Compound	System	Theory	Remark	Valence band offset relative to the wurtzite phase (anion-aligned) [eV]	Conduction band minimum relative to that of the wurtzite phase, anion-aligned [eV]
B1-phase Al<sub>0.67</sub>Sc<sub>0.33</sub>N with Ca occupying 8.33% and Ti occupying 8.33% of cation sites	unstressed, disorder represented by a single Al<sub>24</sub>Sc<sub>16</sub>Ti<sub>4</sub>Ca<sub>4</sub>N<sub>48</sub> quasirandom cell	HSE06 on r²SCAN+rVV10 geometries	not checked against measurements	0.89	-0.79
B1-phase AlN with B occupying 8.33% and La occupying 8.33% of cation sites	unstressed, disorder represented by a single Al<sub>40</sub>B<sub>4</sub>La<sub>4</sub>N<sub>48</sub> quasirandom cell	HSE06 on r²SCAN+rVV10 geometries	not checked against measurements	-0.12	0.15
rock salt AlN with Mg on 12.5% of the cation sites and Hf on 12.5% of the cation sites	stress-free, one quasi-random Al36Mg6Hf6N48 cell	HSE06 on r²SCAN+rVV10 geometries	not checked against measurements	0.72	-0.89
layered hexagonal Al<sub>0.67</sub>Sc<sub>0.33</sub>N co-doped with 2.08 cat% Mg and 2.08 cat% Si, held flat	unstressed, disorder represented by a single Al<sub>30</sub>Sc<sub>16</sub>SiMgN<sub>48</sub> quasirandom cell	HSE06 on r²SCAN+rVV10 geometries	not checked against measurements	1.21	-0.55
zincblende AlN with 2.08% of the anion sites occupied by P	Al<sub>48</sub>PN<sub>47</sub> supercell, zero stress	HSE06 on r²SCAN+rVV10 geometries	not checked against measurements	-0.13	-1.35
B1-phase GaN with Li occupying 4.17% and Hf occupying 8.33% of cation sites	unstressed, disorder represented by a single Ga<sub>42</sub>Hf<sub>4</sub>Li<sub>2</sub>N<sub>48</sub> quasirandom cell	HSE06 on r²SCAN+rVV10 geometries	not checked against measurements	-0.19	-0.70
layered hexagonal (held flat) AlN with Mg on 25% of the cation sites and Hf on 25% of the cation sites, with the dopants filling adjacent basal planes in turn	Al<sub>24</sub>Mg<sub>12</sub>Hf<sub>12</sub>N<sub>48</sub> supercell, zero stress	HSE06 on r²SCAN+rVV10 geometries	not checked against measurements	-0.15	-0.05
B1-phase ZnO with Li occupying 16.7% and In occupying 16.7% of cation sites	unstressed, disorder represented by a single Zn<sub>32</sub>Li<sub>8</sub>In<sub>8</sub>O<sub>48</sub> quasirandom cell	HSE06 on r²SCAN+rVV10 geometries	not checked against measurements	-0.25	0.61
sphalerite-type GaN with Li and Nb occupying 16.7% and 16.7% of the cation sublattice, respectively	unstressed, disorder represented by a single Ga<sub>32</sub>Li<sub>8</sub>Nb<sub>8</sub>N<sub>48</sub> quasirandom cell	HSE06 on r²SCAN+rVV10 geometries	not checked against measurements	-0.49	0.24
zinc blende Al0.67Sc0.33N with P on 4.17% of the anion sites	stress-free, one quasi-random Al32Sc16P2N46 cell	HSE06 on r²SCAN+rVV10 geometries	not checked against measurements	-0.27	-0.46
rock salt Al0.75Sc0.25N with P on 2.08% of the anion sites	unstressed, disorder represented by a single Al<sub>36</sub>Sc<sub>12</sub>PN<sub>47</sub> quasirandom cell	HSE06 on r²SCAN+rVV10 geometries	not checked against measurements	0.78	-0.53